First-principles data

NbZrHfN3 (space group Imm2)
functional: PET-OMat-S (machine-learned potential)
enthalpy of formation: -1.55 eV atom⁻¹

ZrPbO3 (space group Amm2)
functional: DFT-PBE
enthalpy of formation: -2.48 eV atom⁻¹